Computed values

orthorhombic AuP₂ (space group No. 65) by r²SCAN → E_f -0.08 eV per atom
tetragonal Hf₂NbB₂ (space group No. 127) by r²SCAN → E_f -0.57 eV per atom
Mg4PdIn3 (space group P4/mmm) by r²SCAN → E_f -0.29 eV per atom
rhombohedral Sc₂BiSb (space group No. 166) by r²SCAN+rVV10 → E_f -0.99 eV per atom
Pd4PtAu3 (space group I4/mmm) by r²SCAN → E_f -0.06 eV per atom
antifluorite Li₆CoO₄ by r²SCAN+U → E_f -1.90 eV per atom
trigonal Gd₂H₂IBr₃ (space group No. 156) by r²SCAN+rVV10 → E_f -1.65 eV per atom
tetragonal Ca₂MgGe₂ (space group No. 127) by r²SCAN → E_f -0.61 eV per atom